First-principles data

In on Hf's site near the interface of amorphous HfO2 on amorphous InGaZn4O7, 2.0 Å into the amorphous HfO2 from interface 2, at a site bonded to 8 O by HSE06 (remark: one site in one model; shallow levels aren't counted; includes a wider rearrangement of the stack) -> stable charge state at the VBM of amorphous InGaZn4O7 1 e, thermodynamically stable charge state for E_F at the a-InGaZn4O7 CBM -1 e